Computed values

## bare, unpassivated (100) TiN, F atom (in C4F5; bonded to C, and to Ti of the surface) of reacted hexafluorobutadiene (split into C4F5 (on Ti) and F (on Ti)), coverage 0.86 per nm²
r2SCAN ΔSCF on r2SCAN+rVV10 geometries results
remark: not checked against measurements; other products may be lower
core-level F 1s binding-energy shift (relative to F bonded to C in gaseous C4F6, 1.35 Å from its heavy neighbour, after adding the adsorbate-free surface's work function): -3.43 eV
initial-state part of the F 1s shift (relative to F bonded to C in gaseous C4F6, 1.35 Å from its heavy neighbour, after adding the adsorbate-free surface's work function): -0.99 eV
final-state (screening) part of the F 1s shift (relative to F bonded to C in gaseous C4F6, 1.35 Å from its heavy neighbour, after adding the adsorbate-free surface's work function): -2.44 eV

## β-Si3N4(0001) terminated with 6.0 NH2 and 6.0 NH groups per nm², reaction N-H* + SiMe3(NEt2) → N-SiMe3* + HNEt2 (first ligand exchange), 1.50 nm² cell
r2SCAN+rVV10 results
remark: this method missed its lab check on barriers; a higher saddle may lie on the way; includes a rearrangement after desorption
overall barrier (largest rise from any state to a later one, desorption included): 1.80 eV